When the 96 O atoms in low-density non-crystalline InGaZnO₄ (mass density 5.24 g/cm³) (melt-quench model no. 7, without defects) is calculated with r2SCAN meta-GGA (remark: not checked against measurements; a learned potential made the glass), the mean initial-state O 1s binding-energy shift (of the 8 bonded to 2 In and 2 Zn, relative to the mean of all) is -0.04 eV, the mean initial-state O 1s binding-energy shift (of the 10 bonded to 1 In and 2 Ga, relative to the mean of all) is 0.28 eV, the mean initial-state O 1s binding-energy shift (of the 20 bonded to 1 In, 1 Ga and 1 Zn, relative to the mean of all) is -0.11 eV, the mean initial-state O 1s binding-energy shift (of the 5 bonded to 1 In, 1 Ga and 2 Zn, relative to the mean of all) is 0.18 eV and the mean initial-state O 1s binding-energy shift (of the 4 bonded to 1 In and 2 Zn, relative to the mean of all) is -0.66 eV.
We ran HSE06 ΔSCF on r²SCAN+rVV10 geometries on an O atom (in a molecule with no bond to the surface; bonded to C and Si; accepting an H bond from O) of intact adsorbed SiMe3(OMe) on OH-terminated α-cristobalite SiO₂(101) bearing 4.9 single Si–OH groups per square nanometer (surface coverage 0.61 nm⁻²) (remark: not checked against measurements) and found that its core-level O 1s binding-energy shift (relative to O bonded to C and Si in gaseous SiMe3(OMe)) is 0.44 eV.